Calculated properties

- α-cristobalite SiO₂(101) with a single-silanol density of 4.9 nm⁻², reaction O-H* + ZrCp(NMe2)3 → O-Zr(NMe2)3* + CpH (first ligand exchange), cell area 1.63 nm²: r2SCAN+rVV10 (remark: this method missed its lab check on barriers; a barrierless path may exist; a higher saddle may lie on the way) activation energy from the adsorbed state 0.83 eV, saddle-point energy relative to the reactant asymptote -0.28 eV
- the reaction CH3C(CH2)N* → CH2C(CH2)N* + H* on Al/Cu-terminated η2-CuAl(001) (axes b < c < a): harmonic transition-state theory on RPBE//rev-vdW-DF2 (remark: the barrier may be too low, as DFT didn't follow the whole path) log₁₀ of the forward rate constant kf (s⁻¹) at 200 °C 0.8, log₁₀ of the forward rate constant kf (s⁻¹) at 300 °C 2.9, log₁₀ of the forward rate constant kf (s⁻¹) at 400 °C 4.3, log₁₀(k_−1/s⁻¹), reverse step, per site with θ = 1 for each reacting adsorbate, T = 300 °C 5.7
- Ru(101̄0) whose terrace holds 1.1 Cl atoms per nm², etch step *RuO2Cl + *Cl → RuO2Cl2(g) (the Ru is an adatom, and takes Cl from the terrace), 0.92 nm² supercell: transition-state theory on r2SCAN+rVV10 (remark: not checked against measurements; r2SCAN+rVV10's magnetism here may be an artefact; the products lie above the transition state) log10 of the rate constant of the barrier-crossing step at 25 °C, with k in s⁻¹ 3.4, log10 of the rate constant of the barrier-crossing step at 250 °C, with k in s⁻¹ 7.4, log10 of the rate constant of the barrier-crossing step at 600 °C, with k in s⁻¹ 9.5
- amorphous form of Ga₂O₃, Ga atom (bonded to 5 O; 3.38 Å from the defect) at an O vacancy holding one H (charge -1; as H on metal; the missing O was bonded to 3 Ga; nearest metals Ga at 1.4 Å, Ga at 1.5 Å, Ga at 2.6 Å, Ga at 2.8 Å and Ga at 3.4 Å): LAK on r2SCAN geometries (remark: such values missed their lab check; a learned potential made the glass; the structure isn't a minimum in HSE06; metals trap two of the electrons) ⁷¹Ga QCC (C_Q) -10.9 MHz
- Mg/Si co-substituted Al₀.₆₇Sc₀.₃₃N in the layered hexagonal phase, kept flat, with cation-site fractions of 2.08% and 2.08%, respectively, stress-free, Al₃₀Sc₁₆SiMgN₄₈ SQS supercell, one configuration: r²SCAN (remark: not checked against measurements) a-axis lattice constant 3.438 angstrom, cell parameter c 4.280 angstrom
- amorphous indium gallium zinc oxide with an atomic ratio of In:Ga:Zn = 2:1:3, O atom (bonded to 4 Zn; 3.82 Å from the defect) at interstitial H (charge +1; as a hydroxyl; nearest metals In at 2.5 Å, In at 2.7 Å, In at 2.8 Å, Zn at 2.9 Å and Zn at 3.1 Å): LAK on r2SCAN geometries (remark: such values missed their lab check; a learned potential made the glass) ¹⁷O quadrupole coupling C_Q (eQV_zz/h) 2.34 MHz
- monoclinic zirconium(IV) oxide in P2₁/c, #14, substitutional strontium on the zirconium site (SrZr), charge -1, spin 1/2, about C1 symmetry, nucleus: O with 1 O at 2.09 Å and 4 Zr at 2.20 to 2.44 Å, 2.09 Å from the atom with the most spin: HSE (remark: this charge is never the stable one) atomic p spin population ρp (PAW sphere) 0.354 electrons
- Ir(hfac)(CO)₂* → Ir(hfac)(CO)* + CO* step on an iridium(111) surface precovered with 5.0 oxygen atoms per nm², 1.61 nm² cell, hfac: hexafluoroacetylacetonate: rev-vdW-DF2 (remark: this method missed its lab check on clean surfaces' barriers) activation energy (Ea) relative to the adsorbed reactant state 0.45 eV, energy of the activated complex relative to the reactant in the gas phase -1.95 eV, transition-state energy relative to that on the clean surface, both referenced to the gas phase 0.58 eV
- W substitutional at the Te site of freestanding single-layer 2H-MoTe₂: dielectric-dependent range-separated hybrid r2SCAN (remark: the defect holds the carrier little better than the perfect sheet does; such values missed their lab check) (1-/2-) level relative to the valence band maximum 2.05 eV, (1-/2-) level's depth below the conduction band minimum -0.14 eV, (-1/-2) transition level referenced to vacuum -3.35 eV
- ordered GeSe₀.₂₅S₀.₇₅ in P1̄, #2, substitutional beryllium on the germanium site (BeGe), ordered-alloy cell, site 2i, S coordination number 3, mean interatomic distance to these S atoms 2.44 Å: r2SCAN+rVV10 with HSE06 band edges (remark: a lower state may be missing; a charge may not be stable) (0/2-) level relative to the valence band maximum 1.50 eV, (0/2-) level's depth below the conduction band minimum 0.11 eV
- hydroxylated monoclinic HfO₂ (1̄11) facet with 2.3 terminal OH and 2.3 μ-OH groups per nm², Al atom (in C3H7AlO; bonded to O, and to 3 O of the surface) of the adsorbed product of the step O-H* + O-AlMe(OiPr)* → (O)2Al(OiPr)* + CH4 (earlier: AlMe2(OiPr) monomer binds at O-H and loses Me as CH4), adsorbed at an areal density of 0.76/nm²: HSE06 ΔSCF on r2SCAN+rVV10 geometries (remark: its lab check passed, but had no case like this; its calibration, in a metal, may not carry over; the product may have lower forms) Al 2p3/2 core-level binding energy (CLBE, from the surface's pre-adsorption vacuum level, aligned to one measured peak) 78.65 eV
- corundum (aluminum(III) oxide), iron interstitial (Feᵢ), charge state +1, 3 unpaired electrons: r²SCAN d_Fe–O (4 nearest O) 2.06 angstrom, Fe–O bond-stretching force constant (4 nearest O neighbours) 7.2 eV/Å², d(Fe–O) for the 5th–6th nearest O atoms 2.08 angstrom, bond-stretching force constant k between Fe and its 5th through 6th closest O atoms 7.4 eV/Å², d_Fe–Al (2 nearest Al) 2.19 angstrom, Fe–Al bond-stretching force constant (2 nearest Al neighbours) 11.0 eV/Å²
- the reaction Mo(acac)3* → Mo(CH3C(O)CC(CH3)O)(acac)2* + H* on Mo(110) precovered with 24.0 B per nm², 1.75 nm² cell, acac: acetylacetonate: harmonic transition-state theory on RPBE//rev-vdW-DF2 (remark: the search may have missed a lower arrangement of the layer; may be too fast, as any rise to the separated fragments isn't counted) base-10 logarithm of the reactive sticking coefficient at 300 °C -21.8
- cleavage of SiH₄* into SiH₃* + H* on a CoSi₂(111) slab terminated by Si and pre-covered by 6.3 CH₂CHCH₂ per nm², supercell area of 1.12 nm²: RPBE//rev-vdW-DF2 (remark: not checked against measurements; the surface itself rearranges; the layer rearranges into a higher form than its reference, and a lower one may exist; the search may have missed a lower arrangement of the layer) reaction energy at infinite separation of the adsorbed species 0.85 eV
- Al₂O₃ on In₀.₅Ga₀.₅As(001) with As termination, Al atom (bonded to 5 O at 1.84 to 2.12 Å and 1 As at 2.73 Å; bonded to the added O; 1.4 Å into the amorphous Al2O3 from the interface) at an As dangling bond (backed by one Al, one Ga and one In) with added OH (charge -1; spin moment 1 μB; 0.1 Å into the In0.5Ga0.5As from the interface) in a stack: PBEsol ΔSCF on HSE06 geometries (remark: atoms' shifts narrowly missed their lab check; one small model of the interface; the alloy is an ordered stand-in; the mean of any spin-split line; the passivant doesn't stay bonded at the defect; the defect has rebonded away from its first site; the frozen core made Al's shifts 12% off in test molecules) Al 2p binding energy shift with respect to the same atom without the defect -0.43 eV
- amorphous form of In₂O₃, In atom (bonded to 6 O; to 5 O without the defect; 3.45 Å from the defect) at an O vacancy (charge +2; the missing O was bonded to 3 In; nearest metals In at 2.2 Å, In at 2.3 Å, In at 2.4 Å, In at 3.1 Å and In at 3.2 Å): r²SCAN (remark: not checked against measurements; a learned potential made the glass; without the cell's charged background, about 0.2 eV higher per unit of positive charge; with the core hole its sign may differ) initial-state ΔBE(In 1s) vs. the In mean in the defect-free film -0.27 eV, In 1s binding energy shift in the initial-state approximation, relative to the same atom without the defect -0.02 eV
- SiO₂ on the polar planes of SiC (4H polytype), O atom (bonded to 2 Si at 1.64 Å with an angle of 123°; 2.6 Å from the defect's centre; 1.7 Å into the amorphous SiO2 from the interface at the C face (000-1) of 4H-SiC) at an O vacancy (charge 0; 4.3 Å into the amorphous SiO2 from the interface at the C face (000-1) of 4H-SiC) in a stack: HSE06 ΔSCF (remark: atoms' shifts narrowly missed their lab check; one small model of the interface) O 1s core-level shift with respect to the mean binding energy in the interior of a-SiO₂ without the defect -0.30 eV
- trimolybdenum silicide in Pm3̄n, #223, randomly distributed O interstitials, c = 6.2/100 per lattice site: LDA on PBEsol geometries (remark: the interstitials may not be on their most stable site; not fully relaxed) density of states at the Fermi level 0.50 states/(eV atom)
- bare bixbyite Y2O3(111), etch step *YCl + HCl(g) → *YCl-Cl + H (on 1 O) (HCl splitting its H-Cl bond; once the site has reacted with 1 HCl), 1.94 nm² cell: HSE06-D3(BJ)//r2SCAN+rVV10 theoretical band gap of the thin slab before the reaction step, including surface states 4.38 eV, highest occupied orbital energy of the initial slab on the absolute vacuum scale -6.44 eV, slab conduction band minimum (CBM) including surface states, relative to vacuum, before reaction -2.06 eV, theoretical electronic gap of the thin slab model with surface-bound products, counting surface states 4.40 eV
- the aqueous oxidation of the Ge-Si bond of GeH2(SiH3)-SiH3 (a cluster model of SiGe) by H2O2, 4 further explicit waters, etchant at 1 mol/L, multistep oxidation: B3LYP-D4/C-PCM (remark: this method missed its lab check; ωB97M-V's barriers for Ge and SiGe are far above those from measured etch rates) free energy rise between the two structures that determine the ωB97M-V barrier (25 °C) 123.1 kJ/mol
- reaction Al(hfac)(CH3)* → Al(hfac)* + CH3* on Rh(100), hfac: hexafluoroacetylacetonate: harmonic transition-state theory on rev-vdW-DF2 (remark: this method missed its lab check on barriers) log₁₀ of the forward rate constant kf (s⁻¹) at 200 °C 5.2, log₁₀ of the forward rate constant kf (s⁻¹) at 300 °C 6.4, log₁₀ of the forward rate constant kf (s⁻¹) at 400 °C 7.2, log₁₀(k_−1/s⁻¹), reverse step, per site with θ = 1 for each reacting adsorbate, T = 300 °C 10.6
- hydroxylated anatase TiO₂(001) slab with 4.7 terminally bound OH per nm² of surface, N atom (bonded to H and 2 C, and to Ti of the surface) of intact adsorbed HNMe2, adsorbed at an areal density of 0.78/nm²: r2SCAN ΔSCF on r2SCAN+rVV10 geometries (remark: the real surface's full reconstruction is left out; at best metastable, as a reacted form is lower) N 1s core-level binding energy (CLBE, from the surface's pre-adsorption vacuum level, aligned to one measured peak) 405.45 eV
- aluminium nitride, complex of substitutional carbon on the nitrogen site and substitutional germanium on the aluminum site (CN–GeAl), charge +1, spin 1/2, about Cs symmetry, nucleus: N with 4 Al at 1.86 to 1.91 Å, 3.15 Å from the atom with the most spin, mean of 2 alike: PBEsol on HSE06 geometries (remark: the sign means little, as η is near 1) ¹⁴N NQCC 0.22 MHz
- amorphous InGaZnO4 with 6.9 OH per nm², band of the antisymmetric deformation of CH3 bonded to C (6 modes per cell) at the reacting site before the step O-H* + O-SiH2(NHtBu)* → (O)2SiH2* + tBuNH2 (earlier: SiH2(NHtBu)2 binds at O-H and loses NHtBu as tBuNH2), 1.2 nm² cell: GGA-PBEsol (remark: such values missed their lab check in r2SCAN+rVV10; one small patch, and a learned potential made the glass) ω_harm (intensity-weighted mean) 1424 1/cm
- bare Ni(111), Cl atom (in Cl4Mo; bonded to Mo, and to 2 Ni of the surface; one of 2 alike) of the adsorbed product of the step MoCl5 → MoCl4* + Cl*, coverage 1.20 per nm²: RPBE ΔSCF on r2SCAN+rVV10 geometries (remark: its lab check passed, but had no case like this; the product may have lower forms) Cl 2p3/2 binding energy (referenced to the Fermi level, calibrated to one measured line) 198.55 eV
- clean Pt(111) single-crystal surface, ordered monolayer of the thiol C2H6S (R-SH → RS* + ½ H2, R = ethyl), coverage 4.28 molecules nm⁻², 2 per surface cell: rev-vdW-DF2 (remark: this kind of calculation missed its lab check) height of the monolayer's topmost atom above that of the uncoated surface, excluding hydrogen atoms 3.9 angstrom
- β-Si3N4(0001) with 6.0 Si-H and 6.0 NH per nm², etch step (*N)2(*NH)SiH + HCl(g) → (*N)2(*NH)SiCl + H2(g) (HCl replacing H), 1.50 nm² cell: r2SCAN+rVV10 Si-Cl distance at the transition state (a bond that the reaction forms) 2.63 Å, H-H distance at the transition state (a bond that the reaction forms) 0.86 Å, scissile Cl–H bond length in the transition structure 1.79 angstrom, scissile Si–H bond length in the transition structure 1.74 angstrom, lower bound on the wavenumber of the unstable (imaginary) mode at the TS 533 1/cm
- SiH2(NEt2)2 adsorbed on hydroxylated wurtzite ZnO(0001), with 5.6 bridging OH per nm², coverage 0.69 per nm², intact: HSE06-D3//r2SCAN+rVV10 (remark: not checked against measurements; the slab has an unscreened polarization field; a bond of the surface opens) E_ads (negative for stable adsorption) -2.06 eV
- unfunctionalized MgO(100), ordered monolayer of the amine C6H7N (R-NH2 → RNH2*, R = phenyl), coverage 4.55 molecules nm⁻², 2 per surface cell: rev-vdW-DF2 (remark: this kind of calculation missed its lab check; such changes were mostly too negative; not every molecule is bonded to the surface) work function change upon coating (vacuum level shift, no band bending) -0.47 eV
- gas-phase ligand-exchange reaction MoBr₄ + BCl₃ → MoBr₃Cl + BBrCl₂: ωB97X-D3(BJ) ΔSr(T = 298 K, P = 1 bar) 24.4 J/(mol K), change in zero-point energy on reaction -0.4 kJ/mol
- diamond-cubic Ge in Fd-3m, N on Ge's site next to interstitial O, net spin 0 μB at charge +1 and 1 μB at charge 0: HISS (remark: this method missed its lab check) (1+/0) level relative to the valence band maximum 0.24 eV, donor ionization energy (1+/0) 0.82 eV
- amorphous indium gallium zinc oxide with an atomic ratio of In:Ga:Zn = 5:1:6, Zn atom (neighbours O at 1.91, 1.95 and 2.00 Å; H at 1.71 Å; nearest metal Ga at 2.82 Å; 1.71 Å from the defect) at an O vacancy holding one H (charge -1; as H on metal; the missing O was bonded to 2 In and 2 Zn; nearest metals Zn at 1.8 Å, In at 1.9 Å, In at 1.9 Å, Zn at 2.5 Å and Zn at 3.1 Å): HSE06 ΔSCF on r2SCAN geometries (remark: not checked against measurements; a learned potential made the glass; the structure isn't a minimum in HSE06; metals trap two of the electrons, and in HSE06 such forms are almost never as stable as charge +1; without the cell's charged background, about 0.2 eV higher per unit of positive charge) EB(Zn 2p) − ⟨EB(Zn 2p, defect-free film)⟩ 0.48 eV